Computed values

Formula & Space group & Functional & Result \\
\hline
BeIn2Se4 & I-4 & r2SCAN+rVV10 & number of electrons in occupied 5s states per In atom 1.0; normalized first moment of the occupied In 5s projected density of states about the VBM -5.70 eV; number of electrons in occupied 5p states per In atom 1.6; number of electrons in occupied 4p states per Se atom 4.5; normalized first moment of the occupied Se 4p projected density of states about the VBM -2.28 eV \\
Ba2BiScO6 & Fm-3m & r2SCAN & number of electrons in occupied 3d states per Sc atom 1.3; normalized first moment of the occupied Sc 3d projected density of states about the VBM -2.31 eV; number of electrons in occupied 2p states per O atom 5.1; normalized first moment of the occupied O 2p projected density of states about the VBM -1.58 eV \\
KCuZrTe3 & P21/m, monoclinic & r2SCAN+rVV10 & number of electrons in occupied 3p states per K atom 6.0; normalized first moment of the occupied K 3p projected density of states about the VBM -14.66 eV; number of electrons in occupied 3d states per Cu atom 9.8; normalized first moment of the occupied Cu 3d projected density of states about the VBM -2.73 eV; number of electrons in occupied 4d states per Zr atom 2.8; normalized first moment of the occupied Zr 4d projected density of states about the VBM -2.98 eV \\
CaPaAsO2 & I4mm, tetragonal & r2SCAN & number of electrons in occupied 4p states per As atom 4.0; normalized first moment of the occupied As 4p projected density of states about the VBM -1.67 eV; number of electrons in occupied 2p states per O atom 4.7; normalized first moment of the occupied O 2p projected density of states about the VBM -5.04 eV \\
Ca2Ir4SnGe3 & P-4m2, tetragonal & r2SCAN & number of electrons in occupied 4s states per Ge atom 1.5; barycentre of the filled part of the Ge 4s band referenced to the Fermi energy -9.55 eV; number of electrons in occupied 4p states per Ge atom 2.9; barycentre of the filled part of the Ge 4p band referenced to the Fermi energy -4.16 eV \\
MoO2 (molybdenum dioxide) & R3m, rhombohedral & r2SCAN+U+rVV10 & number of electrons in occupied 4d states per Mo atom 4.0; normalized first moment of the occupied Mo 4d projected density of states about the VBM -4.94 eV; number of electrons in occupied 2p states per O atom 4.7; normalized first moment of the occupied O 2p projected density of states about the VBM -5.22 eV \\
NaCl-type thulium antimonide & - & r2SCAN+rVV10 & number of electrons in occupied 5d states per Tm atom 2.0; number of electrons in occupied 5s states per Sb atom 1.5; barycentre of the filled part of the Sb 5s band referenced to the Fermi energy -9.29 eV; number of electrons in occupied 5p states per Sb atom 3.9; barycentre of the filled part of the Sb 5p band referenced to the Fermi energy -2.42 eV \\
C18H21O6P & P1 & r2SCAN+rVV10 & number of electrons in occupied 2p states per C atom 2.8; normalized first moment of the occupied C 2p projected density of states about the VBM -4.94 eV; number of electrons in occupied 1s states per H atom 0.7; normalized first moment of the occupied H 1s projected density of states about the VBM -5.54 eV; number of electrons in occupied 3p states per P atom 1.3; normalized first moment of the occupied P 3p projected density of states about the VBM -6.14 eV \\
RbKGeI4 & I4mm, tetragonal & r2SCAN+rVV10 & number of electrons in occupied 4p states per Ge atom 2.0; number of electrons in occupied 5p states per I atom 5.4; normalized first moment of the occupied I 5p projected density of states about the VBM -2.27 eV \\
LuNb6Cl18 & R-3 & r2SCAN+rVV10 & number of electrons in occupied 5d states per Lu atom 1.7; number of electrons in occupied 4f states per Lu atom 14; normalized first moment of the occupied Lu 4f projected density of states about the VBM -5.06 eV; number of electrons in occupied 4d states per Nb atom 3.8; normalized first moment of the occupied Nb 4d projected density of states about the VBM -3.33 eV; number of electrons in occupied 3p states per Cl atom 5.3 \\
LaNbIr2Al & I-4m2, tetragonal & r2SCAN & number of electrons in occupied 5d states per La atom 2.1; barycentre of the filled part of the La 5d band referenced to the Fermi energy -2.61 eV; number of electrons in occupied 4f states per La atom 0.2; barycentre of the filled part of the La 4f band referenced to the Fermi energy -2.16 eV; number of electrons in occupied 4d states per Nb atom 4.2; barycentre of the filled part of the Nb 4d band referenced to the Fermi energy -2.75 eV \\
PdF2 (palladium(II) fluoride) & Pbca, orthorhombic & r2SCAN & number of electrons in occupied 4d states per Pd atom 8.4; normalized first moment of the occupied Pd 4d projected density of states about the VBM -1.51 eV; number of electrons in occupied 2p states per F atom 5.5; normalized first moment of the occupied F 2p projected density of states about the VBM -5.12 eV \\
Hf3CoGa3Ge2 & P-62m, hexagonal & r2SCAN & number of electrons in occupied 4p states per Ga atom 2.3; barycentre of the filled part of the Ga 4p band referenced to the Fermi energy -4.54 eV; number of electrons in occupied 4s states per Ge atom 1.2; barycentre of the filled part of the Ge 4s band referenced to the Fermi energy -9.94 eV; number of electrons in occupied 4p states per Ge atom 3.0; barycentre of the filled part of the Ge 4p band referenced to the Fermi energy -4.13 eV \\
CaI4 & P-1 & r2SCAN+rVV10 & number of electrons in occupied 5p states per I atom 5.3; normalized first moment of the occupied I 5p projected density of states about the VBM -1.77 eV \\
TbAlTeO6 & P312 & r2SCAN & number of electrons in occupied 5d states per Tb atom 1.1; normalized first moment of the occupied Tb 5d projected density of states about the VBM -2.68 eV; number of electrons in occupied 3p states per Al atom 0.6; normalized first moment of the occupied Al 3p projected density of states about the VBM -3.38 eV; number of electrons in occupied 5s states per Te atom 0.7; normalized first moment of the occupied Te 5s projected density of states about the VBM -8.82 eV \\
Ce12Re5C15 & P-62m, hexagonal & r2SCAN & number of electrons in occupied 2p states per C atom 3.1; barycentre of the filled part of the C 2p band referenced to the Fermi energy -3.52 eV \\